DFT results

| compound | space group | case | functional | lowest zone-center optical phonon frequency (negative if imaginary) [cm⁻¹] |
|---|---|---|---|---|
| tetragonal Sc<sub>4</sub>Zr<sub>2</sub>Al<sub>2</sub>ON | I4/mmm | same cell size and shape as Sc<sub>4</sub>Zr<sub>2</sub>In<sub>2</sub>ON | DFT (r2SCAN) | 83.00 |
| tetragonal CuAlTe<sub>2</sub> | I-42d | -0.8% equibiaxial strain in (001) | PBEsol+D3 | 40.20 |